Computed values

According to r²SCAN+SOC, a (110) slab of W₅Ag₂ in C2/m, monoclinic (4.4 Å film) has a work function φ of 4.43 eV.

According to DFT (PBEsol), a (101) slab of Mg₄HfAg₅ in P4/mmm, tetragonal (12.5 Å film) has a work function φ of 3.92 eV.

At the DFT (r2SCAN) level, a (010) slab of Sn₅Se₄ in P2₁/c, monoclinic (5.7 Å film) (remark: doubtful) shows a work function φ of 4.66 eV.

At the HISS level, the (10-10) surface of Ni5Al in P-62m (3.7 Å film) (remark: doubtful) shows a work function φ of 4.21 eV.

At the r²SCAN+D3(BJ)-ATM level, the (110) surface of TiVRhGa in F-43m (4.3 Å film) shows a work function φ of 4.35 eV.

According to hybrid DFT (HSE06), a (010) slab of V₁₁Cr in Cmmm, orthorhombic (18.8 Å film) has a work function φ of 4.98 eV.

At the hybrid DFT (HSE06) level, a (100) film of CrP (about 9 Å thick, with V for the outermost Cr) (remark: doubtful) shows a work function φ of 4.21 eV.

According to rev-vdW-DF2, a thin film exposing the (110) face of MoO₂ (about 10 Å thick) has a work function φ of 5.55 eV.

At the MS-PBEl level, a (101̄0) slab of MgPtSn in P6̄2m, hexagonal (10.7 Å film) shows a work function φ of 4.37 eV.

According to DFT (r2SCAN), a thin film exposing the (010) face of Au₅Cu (about 8 Å thick ({11-20} on the underlying hexagonal axes), with Ag for the outermost Au) has a work function φ of 4.23 eV.

At the DFT (PBEsol) level, a (010) slab of U₂SbAsSe₂ in P2₁/m, monoclinic (4.0 Å film) shows a work function φ of 4.41 eV.

At the PBEsol+D3(BJ) level, a thin film exposing the (100) face of CuZn₂Al (about 9 Å thick (on the ordered crystal's own axes)) shows a work function φ of 4.51 eV.

According to DFT (r2SCAN), a (101) slab of Zr₄ZnSb in P4/mcc, tetragonal (4.3 Å film) has a work function φ of 3.81 eV.

At the DFT (r2SCAN) level, a (100) slab of Co₂PtNi₄ in Imm2, orthorhombic (5.1 Å film) shows a work function φ of 4.59 eV.

At the DFT (LDA) level, a neutral Se vacancy (site 2 of 2) in a sheet of Zr3S2Se4 (27-atom cell) shows a work function φ of 5.21 eV.

At the hybrid DFT (HSE06) level, a (112̄0) slab of YSc₂N in R3̄m, rhombohedral (6.5 Å film) shows a work function φ of 3.08 eV.

According to vdW-DF3-opt1, a (101) slab of HfV₂Ga₄ in I4/mmm, tetragonal (8.0 Å film) has a work function φ of 4.76 eV.

According to DFT (PBEsol), a (101) slab of SrCu₄Sn₂ in I4/mcm, tetragonal (5.6 Å film) has a work function φ of 3.82 eV.

At the hybrid DFT (HSE06) level, a (100) slab of IrIn in C2/m, monoclinic (6.5 Å film) (remark: doubtful: the cells may differ in a second way, such as a distortion that only some of them made, so their differences needn't come from the stated change) shows a work function φ of 4.06 eV.

According to hybrid DFT (HSE06), a (110) slab of PtPd₄ in I4/m, tetragonal (8.7 Å film) has a work function φ of 4.97 eV.

According to DFT (PBEsol), a (101) slab of EuFe₂P₂ in I4/mmm, tetragonal (7.1 Å film) has a work function φ of 4.71 eV.

At the DFT (PBEsol) level, a (001) slab of BaNiSi in Cmce, orthorhombic (15.0 Å film) shows a work function φ of 3.90 eV.

According to TASK, the (010) surface of TeSe in P212121 (9.9 Å film) (remark: doubtful) has a work function φ of 4.79 eV.

According to DFT (PBEsol), a thin film exposing the (0001) face of Ag₃Sn (about 7 Å thick, with Bi for the outermost Sn) (remark: doubtful) has a work function φ of 4.35 eV.